Calculated properties

According to PBE+rVV10L, Mo4GaSe8 (space group F-43m) (under biaxial strain of +1% in the (111) plane) (remark: doubtful: the cells may differ in a second way, such as a distortion that only some of them made, so their differences needn't come from the stated change) has a largest spin moment on one atom of 0.244 μB.